Simulation summary

When the complex formed by a vanadium dopant on a Si site and a Si vacancy in 4H-SiC (P63mc) (4H polytype, charge -2, spin 1/2, on the hexagonal site of Si and the quasi-cubic site of Si, about C1 symmetry, nucleus: Si with 4 C at 1.83 to 1.91 Å, 1.83 Å from the atom with the most spin, the higher in isotropic coupling's size of 2 such) is calculated with HSE06 (remark: the ground state is unsure), the spin-up minus spin-down electron count in the atom's Voronoi cell is 0.009 electrons, the s-orbital spin population in the atom's PAW sphere is -0.003 electrons, the PAW-sphere p spin population of the atom is -0.006 electrons and the atomic d spin population ρ_d (PAW sphere) is 0.011 electrons.
When IrCp(CO)2 adsorbed on Ir(211) precovered with 7.7 CO per nm² (surface cell area 1.82 nm²) is calculated with rev-vdW-DF2 (remark: an adsorbate's ring lies on the surface, and has nearly left its metal; an adsorbed state may be short-lived), the shortest bond from adsorbate Ir to surface Ir is 2.61 Å, the shortest C–Ir bond length between adsorbate and surface is 2.05 Å, the d_max(C-C) within the adsorbate is 1.51 Å, the length of the longest Ir-C bond within the adsorbed species is 2.32 Å and the length of the longest C-O bond within the adsorbed species is 1.18 Å.
We ran PBEsol on r2SCAN+rVV10 geometries on a freestanding HfO2 membrane with (101) faces and 6 cation layers, derived from the tetragonal P42/nmc polymorph (orientation given for a 3.6 × 3.6 × 5.2 Å bulk cell, uncapped, lutetium doping in the second cation plane, 2 Lu in place of Hf with 1 oxygen vacancy per 45 Å² cell) (remark: the same calculation in r2SCAN+rVV10 missed its lab check; the doped film is only metastable; includes the doped film's leaving its phase with the dopants in the middle) and found that its Lu dopant segregation energy referenced to the mid-film position, negative for favorable segregation is -0.112 eV per Lu.
We ran PBEsol (partly with r2SCAN force constants) + T-matrix on Fe on C's site in C (Fd-3m) (neutral) (remark: not checked against measurements; from a small supercell, whose images affect the defect strongly) and found that its frequency of the lowest phonon-scattering resonance, sharp or broad, determined from scattering phase shifts is 8.4 THz.
When a Zr atom (bonded to 6 O at 2.03 to 2.24 Å; 3.5 Å from the defect's centre; 3.2 Å into the orthorhombic Hf0.5Zr0.5O2 from the electrode's outer plane that the polarization points towards) at N on O's site (in the electrode's outer plane that the polarization points towards) in a stack of orthorhombic Hf0.5Zr0.5O2 sandwiched between W(001) electrodes with 6.0 additional O atoms/nm² is calculated with r2SCAN ΔSCF (remark: atoms' shifts narrowly missed their lab check; one small model of the interface; the stack has a lower, rebuilt form; includes a wider rearrangement of the stack; atoms move off their sites; a final state screened by an electron from the metal, up to 1 eV under the poorly screened one; the oxide's binding energies are probably too high), the ΔE_B(Zr 3d) relative to ZrF4 vapor (solid referred to the Fermi level, vapor to the vacuum level) is -9.28 eV.
When a slab of hexagonal wurtzite Ga0.67Sc0.33N(0001) in contact on both sides with the W-terminated surface of short-circuited WN(0001) electrodes (8 cation planes thick, ordered alloy with zigzag chains of the rarer cation, NiAs-type WN strained to fit the film, single domain, at the interface that the polarization points away from) is calculated with r2SCAN+rVV10 (remark: not checked against measurements; an interface reacted), the surface density of contacts between the film's N and the electrode's W is 31.7 per nm², the min. contact length (film N to electrode W) is 2.03 Å, the average N(film)–W(electrode) contact distance is 2.09 Å, the surface density of contacts between the film's Ga and the electrode's W is 21.1 per nm², the min. contact length (film Ga to electrode W) is 2.64 Å and the average Ga(film)–W(electrode) contact distance is 2.99 Å.
We ran PBEsol ΔSCF on r2SCAN geometries on Al(B)-O(N) in hexagonal BN (at the measured lattice, charge -1, atom: O with 2 B at 1.43 Å and 1 Al at 1.91 Å, part of the defect) (remark: such values missed their lab check) and found that its O 1s BE shift referenced to the oxygen-on-nitrogen defect with charge +1 is -3.58 eV.
When an ordered monolayer of the sulfonic acid C12H26O3S (R-SO3H → RSO3* + H*, R = dodecyl, H* on a surface anion) on bare tetragonal SrTiO3(001), SrO-ended is calculated with optB88-vdW on rev-vdW-DF2 geometries (remark: not checked against measurements; a small difference, which magnifies errors), the grafting energy per additional molecule between grafting densities of 2.20 and 3.30 nm⁻² (negative = favourable) is -4.4 eV and the grafting energy per additional molecule between grafting densities of 3.30 and 4.95 nm⁻² (negative = favourable) is -3.4 eV.